Crystal  Symmetry  Method  Remark  Formation energy from the elements [eV atom⁻¹]  experiment
Ag2PtPd  P4/mmm  HSE06 hybrid DFT  doubtful: it includes the strain energy of another functional's geometry  -0.05  -
hexagonal PdBaO₃  No. 194  DFT (PBEsol)  -  -1.58  -
cubic PtBi₂  No. 225  PET-OMAD-S (machine-learned potential)  -  -0.22  -
MgGa2Se4  Fd-3m  r2SCAN meta-GGA  -  -0.78  -
cubic IrCu₃Y₄  No. 229  DFT (PBEsol)  -  -0.39  -
rhombohedral AgLiF₂  No. 166  BEEF-vdW  -  -2.08  -
tetragonal Sr₂Ba₂As₂O  No. 139  DFT (PBEsol)  -  -1.67  -
cubic InScLaMg  No. 216  PET-OMAD-S (machine-learned potential)  -  -0.31  -
VSiW  I4mm  RPA@r2SCAN  -  -0.17  -
W2Mo2Si5Ge3  I4mm  r2SCAN+rVV10  doubtful: it includes the strain energy of another functional's geometry  -0.24  -
tetragonal AlCoMn  No. 129  DFT (PBEsol)  -  -0.29  -
Ti2Pd2Zn2InAl  P-4m2  PET-OMat-S (machine-learned potential)  -  -0.43  -
cubic Fe₄RuNb  No. 216  WC  doubtful: it includes the strain energy of another functional's geometry  -0.03  -
AuCd-type PtMo  -  MS-PBEl  doubtful: it includes the strain energy of another functional's geometry  -0.41  -
hexagonal TaW₄N₅  No. 187  r2SCAN-L  -  -0.38  -
monoclinic yttrium indium oxide  No. 8  WC  doubtful: it includes the strain energy of another functional's geometry  -2.73  -
tetragonal Sr₂Ba₂P₂O  No. 139  vdW-DF2  -  -1.90  -
pseudobrookite-type aluminium titanate  -  MS-B86bl  doubtful: it includes the strain energy of another functional's geometry  -2.94  formation enthalpy = -2607.1 kJ/mol (rhomb, 298 K)
orthorhombic AuPtCoMn  No. 47  r2SCAN meta-GGA  not the ground state  -0.25  -
HfZn5  Cmmm  DFT (PBEsol)  -  -0.13  -
orthorhombic NbZr₂HfN₄  No. 25  DFT (PBEsol)  -  -1.71  -
monoclinic AlGa₂InN₂As₂  No. 8  SevenNet-0 (machine-learned potential)  doubtful: it relaxed to a cell whose proportions differ from the given one's by over 8%  -0.25  -
hexagonal Ge₃PbC₄  No. 187  r2SCAN+rVV10  -  1.31  -
ZnRuGa  Cmcm  DFT (PBEsol)  -  -0.16  -
orthorhombic Al₂CuCo  No. 67  PET-OMat-S (machine-learned potential)  -  -0.38  -
La4Zn4AsP3  Imm2  DFT (PBEsol)  -  -0.92  -
tetragonal ZnRuTi₂  No. 123  HSE06 hybrid DFT  -  -0.56  -
rhombohedral Pt₂PdSb₂  No. 166  optB86b-vdW  doubtful: it includes the strain energy of another functional's geometry  -0.36  -
trigonal PdKCsC₂  No. 156  MACE-MPA-0 (machine-learned potential)  -  -0.02  -
La2Al3Ga  Pmm2  SevenNet-0 (machine-learned potential)  -  -0.55  -
trigonal Al₂In₂PAs₃  No. 156  rSCAN  doubtful: it includes the strain energy of another functional's geometry  -0.50  -
monoclinic Zn₂CdMgTeS₃  No. 8  DFT-LDA  -  -0.82  -